Simulation summary

Q: What does LAK on r2SCAN geometries give for a Ga atom (bonded to 5 O; 3.03 Å from the defect) at interstitial H (charge -1; as a hydroxyl; nearest metals Ga at 2.5 Å, Ga at 2.5 Å, Ga at 2.6 Å, Ga at 3.0 Å and Ga at 3.1 Å) in a-GaZnO (Ga:Zn = 2:1) (remark: such values missed their lab check; a learned potential made the glass; metals trap two of the electrons; includes a lasting rearrangement of the glass)?
A: The quadrupole coupling C_Q of ⁷¹Ga is -15.4 MHz.